Simulation summary

[HSE06 + one-dimensional multiphonon theory] α-Al₂O₃ (R3̄c), Fe replacing Al, total spin moment of 4 μB in the +1 charge state and 5 μB in the 0 charge state, with a metastable structure in the +1 charge state (remark: the carrier changes its orbital on the way; from an extrapolated curve; other routes probably dominate; such values missed their lab check badly, and real capture can be far faster): direct multiphonon-emission cross section for valence-band hole capture at 300 K, q = 0 = 9.8e-19 cm², direct multiphonon-emission cross section for valence-band hole capture at 150 K, q = 0 = 1.5e-18 cm², direct multiphonon-emission cross section for valence-band hole capture at 450 K, q = 0 = 7.3e-19 cm², hole capture coefficient C_p at 300 K by direct multiphonon capture, initial charge state 0 = 7.8e-12 cm³/s, E_a of the hole-capture cross-section σ_p(T) around 300 K (initial charge state q = 0) = -0.02 eV